Computed values

Calculations on the Ba-La-In compound Ba₅LaIn₆ (space group No. 71) with r2SCAN yield a nearest neighbours (In–In) of 3.26 Å, a nearest neighbours (La–In) of 3.32 Å and a nearest neighbours (Ba–In) of 3.52 Å. Calculations on the Mg-Pd-In compound MgPd₆In (space group No. 187) with r2SCAN yield a nearest neighbours (Mg–Pd) of 2.79 Å, a nearest neighbours (Pd–Pd) of 2.79 Å and a nearest neighbours (Pd–In) of 2.80 Å. With r2SCAN, we obtain for rhodium tin germanide (Rh₅Sn₂Ge) (space group No. 55) a nearest neighbours (Rh–Ge) of 2.49 Å and a nearest neighbours (Rh–Sn) of 2.65 Å. Calculations on iron phosphide (Fe₇P₄) (space group No. 187) with r2SCAN yield a nearest neighbours (Fe–P) of 2.15 Å.